Calculated properties

SCAN run on Bi2RuTiO6 (space group C2/m, monoclinic) finished: calculated energy band gap = 0.00 eV